First-principles data

Formula  Symmetry  Functional  Lowest optical phonon at the zone centre (negative if imaginary) [cm⁻¹]
GaAl₂BN₄  P2/m  PET-OMat-S (machine-learned potential)  -526.9